First-principles data

Task: estimate the TPSS result for hexagonal zirconium(II) oxide (P6̄2m) ((0001) biaxial strain, ε = +0.5%).
Answer: near-Fermi-level density of states (DOS, window half-width ≈ 0.2 eV) 0.050 states/eV per atom